Simulation summary

DFT-PBEsol predicts that the calcium platinum oxide Ca2PtO4 (Imma) has a wavenumber of the lowest-lying optical phonon at the Brillouin zone centre (negative if imaginary) of 119.2 cm⁻¹. DFT-PBEsol predicts that Na4BrCl3 (Pm-3m) has a formation energy per atom of -1.8 eV per atom. DFT-r2SCAN gives ordered Ba0.25Sr0.5Ca0.25O (Cmmm) (-1.6% (001) biaxial strain) a longest Ba–X distance (X = first-shell neighbor) of 2.679 Å and an out-of-plane strain normal to (001) of 1.200 %. DFT-HSE06 predicts that ordered CaC2N2Se0.5S1.5 (P1) has a cell volume per atom of 18 A^3/atom. WC gives CuAl2-type Zr2Fe a DOS within ~0.4 eV of EF of 1.090 states/eV per atom. r2SCAN+D3(BJ) predicts that ZnSbS3 (C2/m) has a harmonic mean of the directional hole effective masses of 0.672 m_0. r2SCAN+SOC gives the Pt-Zn compound Pt3Zn (I4/mmm) a DOS within ~0.2 eV of EF of 0.915 states/eV per atom and an avg. Fermi velocity vF of 2.292 10⁵ m/s. DFT-PBEsol predicts that half-Heusler TiCoAs (external pressure of 4 GPa) has a wavenumber of the lowest-lying optical phonon at the Brillouin zone centre (negative if imaginary) of 268.2 cm⁻¹. DFT (LDA) predicts that cinnabar-type mercuric selenide (P3221) (+3% biaxial strain parallel to (11-20), zero out-of-plane strain) has a strain energy of 12.92 meV per atom and an average in-plane normal stress (+ tensile, − compressive) of 2.574 GPa. DFT-PBEsol gives wurtzite GaP (P63mc) (+1.2% biaxial strain in the (10-10) plane) a strain energy of 2.909 meV per atom and an average in-plane normal stress (+ tensile, − compressive) of 2.154 GPa. DFT-PBEsol predicts that YTaAl4 (F-43m) (on the lattice of ScTaAl4) has a theoretical bandgap energy of 0.0 eV. rVV10 gives ordered HfS1.25Te0.75 (Pm) (-0.8% [100] uniaxial strain) a cell volume per atom of 26 A^3/atom. DD-PBE0 predicts that MgBeGe2P4 (I-4) has a theoretical bandgap energy of 1.8 eV. DFT-r2SCAN gives ordered Mg0.4Cd0.2Zn0.4Se (R3m) a wavenumber of the lowest-lying optical phonon at the Brillouin zone centre (negative if imaginary) of 31.51 cm⁻¹, a mean clamped-ion dielectric constant of 5.493 and an orientationally averaged refractive index in the long-wavelength limit of 2.344. RS-DDH gives ordered YSc0.5In0.5N2 (Cmmm) a theoretical smallest valence-to-conduction band gap at the same k-point of 1.608 eV. HISS gives the tantalum titanium vanadium carbide Ta2TiVC4 (Pmm2) a theoretical bandgap energy of 0.0 eV.